Calculations on the barium gold phosphide BaAuP (space group No. 194) with hybrid DFT (HSE06) yield a ΔHf of -0.98 eV atom⁻¹.
Calculations on Mg2Ta7H11 (space group C2) with DFT (r2SCAN) yield a calculated energy band gap of 0.00 eV.